Calculated properties

* amorphous indium gallium zinc oxide with an atomic ratio of In:Ga:Zn = 3:1:1, In atom (with a share of the trapped electrons; neighbours O at 2.06, 2.24 and 2.25 Å; nearest metal In at 2.89 Å; 4.09 Å from the defect) at interstitial H (charge -1; as a hydroxyl; nearest metals Zn at 2.3 Å, Zn at 2.5 Å, In at 2.5 Å, In at 2.8 Å and Ga at 3.0 Å): HSE06 on r2SCAN geometries (remark: such values missed their lab check, which had only other elements; a learned potential made the glass; metals trap two of the electrons, and in HSE06 such forms are almost never as stable as charge +1; includes a lasting rearrangement of the glass) quadrupole coupling C_Q of ¹¹⁵In -476 MHz, field-gradient asymmetry η 0.44